First-principles data

the monoclinic MgB2O4 (1 1 0) surface (space group #15) (terminated by O over B, from the bulk band edges) was studied in HSE06 hybrid DFT, where its conduction band minimum below the vacuum level equals -0.06 eV.
Within r2SCAN meta-GGA, the monoclinic CaFeO3 (0 0 1) surface (space group #14) (terminated by half a plane of O over Fe) is found to have a work function Φ of 5.19 eV.